DFT results

t-zirconium dioxide, shear strain of +3% between the [100] and [001] directions
functional: AM05
mean electronic relative permittivity: 5.529
long-wavelength refractive index (mean over directions): 2.351
lab value: ZrO2 (tetragonal, P42/nmc): refractive index 2.05 (film, visible region, approximate); unstrained ZrO2 (tetragonal, P42/nmc): electronic permittivity 4.9 (orientation average)

CsRbPbBrI3 in Imm2
functional: DFT (PBEsol)
mean electronic relative permittivity: 4.282
long-wavelength refractive index (mean over directions): 2.069

Fr2Na3Cl5 in C2/m
functional: DFT (PBEsol)
mean electronic relative permittivity: 2.647
long-wavelength refractive index (mean over directions): 1.627

Ba2In2O5 in Ima2, +2.4% uniaxial strain along [100]
functional: r²SCAN+D4
mean electronic relative permittivity: 4.170
long-wavelength refractive index (mean over directions): 2.042

CuY3N2S2 in P-4m2
functional: DFT (PBEsol)
remark: doubtful
mean electronic relative permittivity: 8.341
long-wavelength refractive index (mean over directions): 2.888

CdZn5Te6 in P3m1
functional: DFT (PBEsol)
remark: doubtful
mean electronic relative permittivity: 9.012
long-wavelength refractive index (mean over directions): 3.002

Be2Zn4S2Te3Se in C2
functional: r²SCAN+D3(BJ)
mean electronic relative permittivity: 6.686
long-wavelength refractive index (mean over directions): 2.586

Mg2AlGaAs2O2 in Pc
functional: r²SCAN+D3(BJ)
mean electronic relative permittivity: 6.829
long-wavelength refractive index (mean over directions): 2.613

Rb2NaInI4 in P2/m, (100) plane strained biaxially by +0.75%
functional: r²SCAN+D3(BJ)-ATM
mean electronic relative permittivity: 3.388
long-wavelength refractive index (mean over directions): 1.841

Pb7CdTe8 in Pmmm
functional: DFT (PBEsol)
remark: doubtful
mean electronic relative permittivity: 29.98
long-wavelength refractive index (mean over directions): 5.475

Ti2N2O in Fmmm
functional: r²SCAN+D3(BJ)-ATM
mean electronic relative permittivity: 7.974
long-wavelength refractive index (mean over directions): 2.824

Na2Li2TiO4 in C2/m
functional: r²SCAN+D3(BJ)-ATM
mean electronic relative permittivity: 3.443
long-wavelength refractive index (mean over directions): 1.855

CsRbBr2 in P-6m2
functional: DFT (r2SCAN)
mean electronic relative permittivity: 2.446
long-wavelength refractive index (mean over directions): 1.564
birefringence (extraordinary less ordinary index): 0.031

TlInTi2O7 in C2
functional: DFT (PBEsol)
mean electronic relative permittivity: 5.023
long-wavelength refractive index (mean over directions): 2.241

Ba2BiSbO2Te3 in Cm
functional: DFT (PBEsol)
remark: doubtful
mean electronic relative permittivity: 13.34
long-wavelength refractive index (mean over directions): 3.652

CdTe (cadmium telluride), uniaxially strained by +3% along [110]
functional: DFT (PBEsol)
remark: doubtful
mean electronic relative permittivity: 9.162
mean lattice thermal conductivity at 300 K: 6.287 W/(m K)
mean lattice thermal conductivity at 300 K with a single isotope of each element: 6.421 W/(m K)
long-wavelength refractive index (mean over directions): 3.027
lab value: unstrained CdTe (F-43m): thermal conductivity 6.3 W/(m K), refractive index 2.6 (at 10000 nm); unstrained CdTe (zincblende, F-43m): electronic permittivity 7.2 (300 K)

RhF3 (rhodium trifluoride) in R-3c
functional: r²SCAN+D3(BJ)-ATM
mean electronic relative permittivity: 5.399
long-wavelength refractive index (mean over directions): 2.324

Zn2Sn3O8 in C2/m
functional: SOGGA
mean electronic relative permittivity: 4.335
long-wavelength refractive index (mean over directions): 2.082

Ga4AlN5 in I-4
functional: AK13
mean electronic relative permittivity: 4.947
long-wavelength refractive index (mean over directions): 2.224
birefringence (extraordinary less ordinary index): -0.001
lab value: Al0.2Ga0.8N (alloy, P63mc): electronic permittivity 4.65 (film, along c, infrared reflectance fit)

rhombohedral BTO
functional: DFT (r2SCAN)
mean electronic relative permittivity: 5.254
long-wavelength refractive index (mean over directions): 2.292
birefringence (extraordinary less ordinary index): -0.109
lab value: BaTiO3 (P4mm): electronic permittivity 5.8 (from n squared), size of the birefringence 0.097 (single crystal, at 450 nm); BaTiO3 (phase not stated): refractive index 2.34 (at 589 nm, listed as isotropic)

GaAsSSe3 in P1
functional: DFT (PBEsol)
remark: doubtful
mean electronic relative permittivity: 9.644
long-wavelength refractive index (mean over directions): 3.105

HgMg3TeSe3 in R3m
functional: DFT (LDA)
remark: doubtful
mean electronic relative permittivity: 6.742
long-wavelength refractive index (mean over directions): 2.596

MgZn2SeTe2 in Imm2
functional: DFT (r2SCAN)
mean electronic relative permittivity: 6.435
long-wavelength refractive index (mean over directions): 2.537

TlGaCl6 in R-3
functional: DFT (PBEsol)
remark: doubtful
mean electronic relative permittivity: 5.449
long-wavelength refractive index (mean over directions): 2.334